Task: estimate the PBE result for a 2D form of In2SeS.
Answer: lattice constant a 4.001 Å, mean distance to the nearest neighbour 2.617 Å and height between the outermost atoms 5.279 Å

Task: estimate the PBE result for HfZr3O8 (Pmm2) (+2% biaxial strain in the (001) plane).
Answer: lattice constant a 3.689 Å, lattice constant b 7.375 Å, lattice constant c 5.228 Å, density 6.773 g/cm³, mean distance to the nearest neighbour 2.094 Å and shortest distance from Zr to its first shell of neighbours 2.093 Å

Task: estimate the PBEsol result for CrNbN2 (P-6m2) (no spin).
Answer: lattice constant a 2.825 Å, lattice constant c 5.405 Å, density 7.687 g/cm³ and mean distance to the nearest neighbour 2.088 Å

Task: estimate the r²SCAN+rVV10 result for WReTe4 (P-6m2) (at 6 GPa).
Answer: lattice constant a 3.505 Å, lattice constant c 13.12 Å, density 10.47 g/cm³, mean distance to the nearest neighbour 2.682 Å, shortest distance from Te to its first shell of neighbours 2.658 Å and longest distance from Te to its first shell of neighbours 2.706 Å

Q: What does PBE give for YPd3N2I2 (Cc) (-1.5% biaxial strain in the (001) plane)?
A: The lattice constant a is 10.93 Å, the lattice constant b is 11.38 Å, the lattice constant c is 5.970 Å, the density is 6.283 g/cm³, the mean distance to the nearest neighbour is 2.203 Å and the shortest distance from Y to its first shell of neighbours is 2.243 Å.

Q: What does PBE give for GeSi5N8 (I-4) (-1.5% biaxial strain in the (001) plane)?
A: The lattice constant a is 6.438 Å, the lattice constant c is 6.691 Å, the density is 3.893 g/cm³, the mean distance to the nearest neighbour is 1.749 Å, the shortest distance from N to its first shell of neighbours is 1.731 Å and the longest distance from N to its first shell of neighbours is 1.840 Å.

Task: estimate the PBE result for Hf4AuCu (C2/m) (-3% biaxial strain in the (001) plane).
Answer: lattice constant a 11.52 Å, lattice constant b 3.122 Å, lattice constant c 6.624 Å, density 14.11 g/cm³, mean distance to the nearest neighbour 2.852 Å and shortest distance from Cu to its first shell of neighbours 2.814 Å

Q: What does PBEsol give for MgZnTe2 (R3m) (at 0.5 GPa)?
A: The lattice constant a is 4.389 Å, the lattice constant c is 21.77 Å, the density is 4.731 g/cm³ and the mean distance to the nearest neighbour is 2.662 Å.